Computed values

the aqueous equilibrium [Fe(H2O)6]²⁺ + C3H3N2⁻ ⇌ [Fe(C3H4N2)(OH)(H2O)4]⁺ + H2O, ligand, in any protonation state: imidazole / ωB97M-V/C-PCM//B3LYP-D4 with no outer waters (remark: the same calculation in ωB97M-V/SMD missed its lab check) / log K for binding at 25 °C: 15.4